First-principles data

fluorinated (001) surface of monoclinic HfO2 with a bridging F coverage of 7.6 nm⁻², Hf atom (bonded to 3 N and 5 C, and to O and F of the surface) of intact adsorbed HfCp(NMe2)3, areal coverage of 0.95 per square nanometer; r2SCAN ΔSCF on r2SCAN+rVV10 geometries (remark: its lab check passed, but had no case like this; one of several forms of this termination; the surface is metastable, as it has a lower form; less sure for a transition metal in a compound); Hf 4f7/2 binding energy shift relative to the substrate peak: -0.51 eV; initial-state Hf 4f7/2 chemical shift referenced to the substrate signal: -0.26 eV; final-state contribution to the Hf 4f7/2 core-level shift relative to the substrate peak: -0.25 eV